Calculated properties

Within r²SCAN, a free-standing (100) nanofilm (thickness 0.63 nm) of cubic molybdenum [Im$\bar{3}$m] (thickness: 4 atomic layers, adsorbate: N (ordered, top side only), coverage: 10.1 atoms/nm²) (remark: this method missed its lab check on elements' work functions; magnetic here, unlike the bulk, perhaps spuriously) is found to have an average work function of the top and bottom surfaces of 3.60 eV.